Calculated properties

[r2SCAN] TaWS2Se2, neutral V(Se) (next to 1 Ta and 2 W) in a sheet, cell size N_atoms = 36: density of states within about 0.4 eV of the Fermi level = 0.371 states/eV per atom
[PET-OMat-S (machine-learned potential)] Nb3MoRu (Cmcm): energy of formation = -0.19 eV per atom
[optB88-vdW] LaIr2SnSb (Cmme), Ge substituting for Sn, 1 in 6: density of states within about 0.4 eV of the Fermi level = 0.620 states/eV per atom
[SCAN+rVV10] ordered Sc0.5In0.5N (100) surface (Pmma), 11.3 Å thick layer (remark: doubtful: it includes the strain energy of another functional's geometry): surface energy = 2.44 J/m²